First-principles data

Q: What does HSE give for a Ge dangling bond (backed by two Ge and one Si) with added F near the interface of SiO2 on relaxed Si0.25Ge0.75(001) (0.5 Å into the Si0.25Ge0.75 from interface 2) (remark: one site in one model; shallow levels aren't counted; a lower structure may be missing)?
A: The stable charge across the gap of Si0.25Ge0.75 is 0.00 e.